Simulation summary

At the DFT-PBEsol level, a neutral In vacancy defect (7-fold site) in In7Pt3 (Im-3m, No. 229) (supercell size: 40 atoms) shows a N(E) within ~0.4 eV of E_F of 0.316 states/eV per atom.
According to DFT-PBE, GeCSi3 (Cm, No. 8) has a N(E) within ~0.4 eV of E_F of 0.067 states/eV per atom.
According to DFT (r2SCAN), TaMoSe3Te (P3m1) (remark: doubtful) has a N(E) within ~0.4 eV of E_F of 0.405 states/eV per atom.
According to vdW-DF2, CoCdO2 (R-3m, No. 166) has a N(E) within ~0.4 eV of E_F of 0.616 states/eV per atom, a spin polarization near the Fermi level of -87.86 % and a highest spin magnetic moment among all atomic sites of 2.570 μB.
At the DFT-PBE level, Hf8C5N (C222, No. 21) shows a N(E) within ~0.4 eV of E_F of 0.358 states/eV per atom and a mixing energy relative to Hf4N3 and Hf4C3 in the I4/mmm structure of -15.01 meV/atom.
According to WC, a substitutional Sr impurity at the Ca site in Pb2SnCa (P4/mmm, No. 123) (Sr doping level: 12.5%) (remark: doubtful) has a N(E) within ~0.4 eV of E_F of 0.414 states/eV per atom.
At the LDA (VWN) level, Rh3Ru (Pm-3m, No. 221) shows a N(E) within ~0.4 eV of E_F of 1.222 states/eV per atom.
According to DFT-PBEsol, Al2IrLi (Fm-3m, No. 225) has a N(E) within ~0.4 eV of E_F of 0.373 states/eV per atom.
According to SCAN, Ge5Si3C2 (Cm, No. 8) has a N(E) within ~0.4 eV of E_F of 0.065 states/eV per atom.
At the DFT-PBEsol level, a substitutional Pb impurity at the Bi site in Mn2SbBi (P-6m2, No. 187) (Pb doping level: 25%) shows a N(E) within ~0.4 eV of E_F of 0.561 states/eV per atom, a spin polarization near the Fermi level of -8.17 %, a net magnetic moment of the simulation cell (spin only) of 27.05 μB and a highest spin magnetic moment among all atomic sites of 3.595 μB.
At the DFT-PBE level, a neutral N vacancy defect (next to 6 Zr) in Zr2Hf2N3 (R3m, No. 160) (-0.8% biaxial strain in the (0001) plane of the ordered structure, 28-atom supercell) (remark: doubtful) shows a N(E) within ~0.4 eV of E_F of 0.440 states/eV per atom.
According to DFT (LDA), MoCrN2 (P3m1, No. 156) has a N(E) within ~0.4 eV of E_F of 0.543 states/eV per atom.
At the DFT (r2SCAN) level, a substitutional Li impurity at the Ni site (next to 2 Cu and 6 Sn) in Sn4CuAuNi2 (P2/m, No. 10) (1/8 substitution) shows a N(E) within ~0.4 eV of E_F of 0.389 states/eV per atom.
According to DFT-PBE, Zn substituting for In in In (Im-3m) (1 in 32) (remark: doubtful) has a N(E) within ~0.4 eV of E_F of 0.524 states/eV per atom.
According to vdW-DF-cx, a substitutional S impurity at the C site in AlZr2C MAX phase (1/8 substitution) has a N(E) within ~0.4 eV of E_F of 0.423 states/eV per atom.
At the DFT (r2SCAN) level, neutral Nb on the Ti site in NbTiHfN3 (Imm2, No. 44) (supercell size: 30 atoms) shows a N(E) within ~0.4 eV of E_F of 0.345 states/eV per atom.
According to vdW-DF-cx, a substitutional Ag impurity at the Pt site in PtIr3 (Cmmm, No. 65) (1/8 substitution) has a N(E) within ~0.4 eV of E_F of 1.219 states/eV per atom.
According to DFT (LDA), a substitutional C impurity at the N site in MoTaN2 (P-3m1, No. 164) (C doping level: 12.5%) has a N(E) within ~0.4 eV of E_F of 0.352 states/eV per atom.
At the DFT (LDA) level, Si2GeC (P63mc, No. 186) shows a N(E) within ~0.4 eV of E_F of 0.199 states/eV per atom.
At the DFT-PBE level, CdPt6Li (P4/mmm, No. 123) shows a N(E) within ~0.4 eV of E_F of 0.717 states/eV per atom.
According to DFT (r2SCAN), Ag substituting for In in InAu2Bi (P-6m2) (25% Ag) has a N(E) within ~0.4 eV of E_F of 0.341 states/eV per atom.
At the DFT (r2SCAN) level, a substitutional Zr impurity at the Hf site (next to 2 C and 4 N) in Hf4CN3 (Cmmm, No. 65) (Zr doping level: 25%) shows a N(E) within ~0.4 eV of E_F of 0.253 states/eV per atom.
According to DFT-PBEsol, a substitutional Zn impurity at the Pt site in NiPtCo2 (Pmmm, No. 47) (Zn doping level: 25%) has a N(E) within ~0.4 eV of E_F of 1.172 states/eV per atom, a spin polarization near the Fermi level of -65.69 %, a net magnetic moment of the simulation cell (spin only) of 16.96 μB and a highest spin magnetic moment among all atomic sites of 1.704 μB.
According to DFT (LDA), AlV4C3 MAX phase (P63/mmc, No. 194) has a N(E) within ~0.4 eV of E_F of 0.373 states/eV per atom.
At the LAK level, MoNbAs2 (P-3m1, No. 164) shows a N(E) within ~0.4 eV of E_F of 0.442 states/eV per atom.
At the DFT-PBEsol level, neutral interstitial N in Cu (supercell size: 27 atoms) shows a N(E) within ~0.4 eV of E_F of 0.312 states/eV per atom.
According to DFT (r2SCAN), In2CO (P3m1) has a N(E) within ~0.4 eV of E_F of 0.156 states/eV per atom.
At the DFT-PBEsol level, a neutral Al vacancy defect (site 1 of 2) in InAl3 (I4/mmm, No. 139) (supercell size: 36 atoms) shows a N(E) within ~0.4 eV of E_F of 0.443 states/eV per atom.
At the r2SCAN+rVV10 level, neutral interstitial O in beta-SrSi2 (I41/amd, No. 141) (supercell size: 30 atoms) shows a N(E) within ~0.4 eV of E_F of 0.290 states/eV per atom.
According to rev-vdW-DF2, a neutral Se vacancy (site 9 of 10) in Hf2Ta2TiSe10 (P3m1) (45-atom cell) has a N(E) within ~0.4 eV of E_F of 0.346 states/eV per atom.
At the DFT-PBEsol level, LiBi (P4/mmm) shows a N(E) within ~0.4 eV of E_F of 0.329 states/eV per atom.
According to DFT-PBEsol, a substitutional Si impurity at the In site (site 1 of 2) in In2CuTe4 (I-4, No. 82) (1/10 substitution) (remark: doubtful) has a N(E) within ~0.4 eV of E_F of 0.386 states/eV per atom.